1. ScInN₂ (P4/mmm, no. 123): rev-vdW-DF2 calculated band gap 0.5 eV
2. ZrO₂, (101) film, thickness ≈ 15 Å, S substituted for the outermost O: DFT-PBEsol calculated band gap 2.1 eV